{"formula": "C_O with added H near the a-HfO2/a-In2O3 interface", "case": "6.4 Å into the a-In2O3 from interface 1", "xc": "HISS", "remark": "one site in one model; one charge is only metastable; includes a wider rearrangement of the stack; an unsure charge correction; the same calculation in HSE06 missed its lab check", "ε(+7/+5) − E_VBM, a-In2O3 [eV]": 3.80, "ε(+5/+4) − E_VBM, a-In2O3 [eV]": 7.65}